Computed values

the hafnium germanide HfGe (Fm3̄m, no. 225) was studied in r²SCAN, where its near-Fermi-level density of states (DOS, window half-width ≈ 0.4 eV) equals 0.227 states/eV per atom.
A (101̄1) slab of cobalt telluride Co₅Te₆ (thickness ≈ 11 Å, S substituted for the outermost Te) was studied in N12, where its calculated E_g equals 0.00 eV.
the nickel cobalt germanide NiCo₂Ge₂ (P6̄m2, no. 187) was studied in r2SCAN+rVV10 (remark: not the ground state), where its near-Fermi-level density of states (DOS, window half-width ≈ 0.2 eV) equals 0.571 states/eV per atom, its spin polarization near E_F equals -32.91 % and its maximum spin magnetic moment on a single atom equals 1.330 Bohr magnetons.
A (1 0 0) slab of Cu-Au-Sn compound CuAuSn (I4/mmm, no. 139) (8.2-Å-thick slab) was studied in HSE, where its calculated E_g equals 0.00 eV.
A neutral Pb vacancy in ScPb2BiO6 (P21/c) (40-atom cell, from the pure elements) was studied in r²SCAN, where its ΔE_f equals 4.00 eV.
Within r²SCAN, the point defect Zn_Tl in francium thallium rhodium fluoride Fr₂TlRhF₆ (Fm3̄m, no. 225) (substitution level 1/4) is found to have a lattice constant a of 9.206 angstrom, an average of the 6 shortest interatomic distances from the doping site of 2.547 angstrom and an atomic volume change ΔΩ/Ω_0 of -3.296 %.
Within GGA-PBEsol, the point defect In_Zn (site 1 of 3) in barium palladium zinc germanide Ba₂PdZn₄Ge₃ (C222, no. 21) (substitution level 1/12) is found to have an energy of substitution of 0.10 eV.
Within HSE, a (112̄0) slab of NaHS (R3m, no. 160) (11.1-Å-thick slab) is found to have a valence band maximum below the vacuum level of 6.10 eV.
Within r²SCAN, Ba substituting for Eu in EuPt4In (F-43m) (1 in 4) is found to have an energy of substitution of 1.17 eV.
Within r²SCAN, the cadmium iron sulfide Cd₂₅Fe₂S₂₇ (Imm2, no. 44) (dopants close together) (remark: doubtful: the reference from which the result counts may be unsound) is found to have a pair interaction energy (negative = attractive) of -0.250 eV.
The point defect Si_As in In₆P₄AsSb (P3m1, no. 156) (substitution level 1/4) was studied in mBEEF (remark: doubtful: it includes the strain energy of another functional's geometry), where its energy of substitution equals 1.31 eV.
Within PBEsol+DMFT, the point defect Al_Ga in Mn-Ga compound Mn₃Ga (P2₁/m, no. 11) (substitution level 1/8) is found to have a maximum long-time d-shell magnetic moment in the paramagnetic phase of 1.712 Bohr magnetons and a maximum equal-time d-shell moment of 2.552 Bohr magnetons.
A (0 1 0) slab of hafnium titanium nitride HfTi₂N₂ (Immm, no. 71) (8.2-Å-thick slab) was studied in r²SCAN, where its specific surface energy equals 1.94 J m-2.
Within r²SCAN, the point defect In_Si (site 7 of 10) in SnGe₃Si₁₀ (R3m, no. 160) (substitution level 1/30) is found to have an energy of substitution of 0.90 eV.
Within MS0, the (100) surface of RhSn4 (P4/nbm) (12.6 Å film) (remark: doubtful: it includes the strain energy of another functional's geometry) is found to have a specific surface energy of 1.05 J m-2.
Within HSE, Mg₃Zn₂CdS₃Se₃ (Cm, no. 8) is found to have a volumetric mass density of 3.771 g/cc, an average nearest-neighbor distance ⟨d_NN⟩ of 2.441 angstrom, a lattice constant a of 15.07 angstrom, a b lattice parameter of 4.062 angstrom, a c lattice constant of 9.671 angstrom and a conventional unit cell angle β of 105.1 deg.
Within HISS, a (1 1 0) slab of Zr₈N₃O₂ (C2/m, no. 12) (16.5-Å-thick slab) is found to have a workfunction of 3.02 eV.
Ta substituting for Nb (5-fold site) in Ba2Nb5O9 (P4/mmm) (1 in 10) was studied in r2SCAN+SOC, where its near-Fermi-level density of states (DOS, window half-width ≈ 0.4 eV) equals 0.176 states/eV per atom.
Within LDA, the Ti-Mo-Ru-Co compound Ti₃MoRuCo (P4mm, no. 99) is found to have a near-Fermi-level density of states (DOS, window half-width ≈ 0.4 eV) of 0.813 states/eV per atom.
Within rev-vdW-DF2, the point defect Bi_Te (site 5 of 6) in WMo₃S₂Te₆ (P3m1, no. 156) (substitution level 1/18) is found to have a lattice constant a of 3.449 angstrom, a c lattice constant of 27.12 angstrom, an average of the 3 shortest interatomic distances from the doping site of 2.887 angstrom and an atomic volume change ΔΩ/Ω_0 of 0.168 %.
Within HSEsol, a (1 0 0) slab of AcHO₂ (P2₁/m, no. 11) (13.0-Å-thick slab) (remark: doubtful: it includes the strain energy of another functional's geometry) is found to have a specific surface energy of 0.54 J m-2.
A (1 1 0) slab of Mg-Ru-Ni-Ga compound MgRuNiGa (F4̄3m, no. 216) (8.4-Å-thick slab) was studied in r2SCAN+rVV10, where its workfunction equals 4.27 eV.
The point defect Zn_Tl (next to 2 At and 4 Br) in Tl₄Br₃At (Cmmm, no. 65) (substitution level 1/16) was studied in r²SCAN, where its total spin moment m_s of the cell equals 1 Bohr magnetons and its maximum spin magnetic moment on a single atom equals 0.396 Bohr magnetons.
Within r²SCAN, a neutral Li vacancy in antifluorite Li2S (Fm-3m) (48-atom cell) is found to have a calculated widest band gap in the vicinity of the Fermi level of 3.930 eV and a calculated gap between the highest occupied and lowest unoccupied levels of 0.000 eV.
Within WC, the V-Rh-Pt compound V₂RhPt₃ (Pmm2, no. 25) is found to have a near-Fermi-level density of states (DOS, window half-width ≈ 0.2 eV) of 0.800 states/eV per atom.
Within HSE, the neutral point defect v_N (site 4 of 6) in Ga₄N₃As (Pm, no. 6) (32 atoms per supercell, pure elements as reference) (remark: doubtful: it includes the strain energy of another functional's geometry) is found to have a ΔE_f of 3.14 eV.
the Zr-Rh-Pd-Al compound Zr₃Rh₂PdAl₃ (P6̄2m, no. 189) was studied in GGA-PBEsol, where its stiffness matrix element C33 equals 158.8 GPa, its stiffness matrix element C44 equals 84.60 GPa, its ν_VRH equals 0.357, its aggregate compressional wave velocity V_P equals 5.525 km/s, its transverse wave speed c_T in a polycrystalline solid equals 2.605 km/s and its Θ_D (elastic) equals 339.6 K.
The (001) surface of ZrCoGa2 (Cmcm) (9.5 Å film) was studied in GAM, where its near-Fermi-level density of states (DOS, window half-width ≈ 0.2 eV) equals 0.588 states/eV per atom.
the Mg-La-Ga-Al compound MgLaGa₂Al (I4̄m2, no. 119) was studied in MACE-MPA-0 (machine-learned potential), where its stiffness matrix element C44 equals 48.17 GPa, its ν_VRH equals 0.237, its aggregate compressional wave velocity V_P equals 4.968 km/s, its transverse wave speed c_T in a polycrystalline solid equals 2.915 km/s and its Θ_D (elastic) equals 345.5 K.
The point defect Sn_Mn (site 1 of 2) in cobalt manganese titanium oxide CoMn₂TiO₆ (R3, no. 146) (substitution level 1/8) was studied in GGA-PBEsol (remark: doubtful: two programs disagree under PBEsol), where its energy of substitution equals 1.24 eV.
Within GGA-PBEsol, Mg4La3Ag4 (Immm) is found to have a calculated E_g of 0.00 eV.
Within HISS, a (112̄0) slab of rubidium scandium sulfide RbScS₂ (thickness t ≈ 10 Å) is found to have a calculated E_g of 3.20 eV.